Simulation summary

PBEsol run on La17Sc6SbO36 (P1, triclinic) finished: magnetic moment = 0.00 μB per atom
r²SCAN run on Li3BaGe2 (C2/m, monoclinic) finished: magnetic moment = 0.00 μB per atom